Simulation summary

According to PBEsol, lutetium orthotantalate [P-4m2] (at p = 6 GPa) has an a-axis length of 3.502 Å, a mass density of 11.03 g/cm3, a mean nearest-neighbor separation of 2.064 Å, a minimum distance from O to its nearest neighbors of 2.011 Å, a longest O–X distance (X = first-shell neighbor) of 2.508 Å and a dilatation ΔV/V of -2.799 %. Experimentally, LuTaO4 (phase not stated) at ambient pressure has a density of 9.75 g/cm³. At the PBEsol level, Mn2Fe2CoNi3 [P4mm] (at p = 5 GPa) shows an a-axis length of 2.413 Å, a lattice parameter c of 14.07 Å, a mass density of 9.256 g/cm3, a mean nearest-neighbor separation of 2.402 Å, a minimum distance from Ni to its nearest neighbors of 2.413 Å and a longest Ni–X distance (X = first-shell neighbor) of 2.479 Å. At the PBE+D3(BJ) level, NbMo3S8 [Imm2] shows an a-axis length of 3.192 Å, a cell length b of 23.85 Å, a lattice parameter c of 5.531 Å, a mass density of 5.026 g/cm3, a mean nearest-neighbor separation of 2.409 Å and a minimum distance from Nb to its nearest neighbors of 2.435 Å. According to PBEsol, Pb4MnS2Te3 [C2/m] (biaxially strained by +3% in the (001) plane) has an a-axis length of 13.89 Å, a cell length b of 6.326 Å, a lattice parameter c of 9.585 Å, a mass density of 7.472 g/cm3, a mean nearest-neighbor separation of 2.795 Å and a minimum distance from Mn to its nearest neighbors of 2.554 Å. At the rev-vdW-DF2 level, Ge4S2SeTe [Pm] (-2% uniaxial strain along [100]) shows an a-axis length of 4.363 Å, a cell length b of 3.896 Å, a lattice parameter c of 11.06 Å, a mass density of 4.957 g/cm3, a mean nearest-neighbor separation of 2.506 Å and a minimum distance from Se to its nearest neighbors of 2.608 Å. At the PBEsol level, VNiSi [F-43m] shows an a-axis length of 5.420 Å, a mass density of 5.745 g/cm3 and a mean nearest-neighbor separation of 2.347 Å. At the r2SCAN level, LaYAl2O6 [Imm2] shows an a-axis length of 5.297 Å, a cell length b of 7.481 Å, a lattice parameter c of 5.318 Å, a mass density of 5.954 g/cm3 and a mean nearest-neighbor separation of 1.983 Å. According to PBEsol, Cu2CdSiSe4 [I-4] (uniaxial strain ε = +1.5% along [001]) has an a-axis length of 5.574 Å, a lattice parameter c of 11.41 Å, a mass density of 5.466 g/cm3, a mean nearest-neighbor separation of 2.381 Å, a minimum distance from Cu to its nearest neighbors of 2.388 Å and a longest Cu–X distance (X = first-shell neighbor) of 2.420 Å. At the PBE+D3(BJ) level, GaBNP [P-6m2] (biaxially strained by -2.4% in the (0001) plane) shows an a-axis length of 3.122 Å, a lattice parameter c of 6.711 Å, a mass density of 3.679 g/cm3, a mean nearest-neighbor separation of 1.803 Å, a minimum distance from P to its nearest neighbors of 1.803 Å and a longest P–X distance (X = first-shell neighbor) of 1.803 Å. At the PBEsol level, ZrNbSi2 [Pmmm] (at 2.5 GPa) shows an a-axis length of 3.689 Å, a cell length b of 3.798 Å, a lattice parameter c of 4.615 Å, a mass density of 6.171 g/cm3, a mean nearest-neighbor separation of 2.647 Å and a minimum distance from Zr to its nearest neighbors of 2.647 Å. According to LDA, a 2D form of NiSnO2Cl2 has an a-axis length of 3.335 Å, a cell length b of 3.965 Å, a mean nearest-neighbor separation of 2.149 Å, an out-of-plane distance between the outermost atoms of 5.147 Å, a minimum distance from O to its nearest neighbors of 2.011 Å and a longest O–X distance (X = first-shell neighbor) of 2.204 Å. At the PBE level, SnSi2CGe2 [Imm2] (biaxially strained by +1.2% in the (010) plane) shows an a-axis length of 3.883 Å, a cell length b of 11.25 Å, a lattice parameter c of 5.484 Å, a mass density of 4.605 g/cm3, a mean nearest-neighbor separation of 2.145 Å and a minimum distance from C to its nearest neighbors of 1.897 Å.